Calculated properties

With HISS, we obtain for a neutral H interstitial in RuNi6Zn [P4/mmm] (32-atom cell) a DOS within ~0.4 eV of E_F of 0.510 states/eV per atom.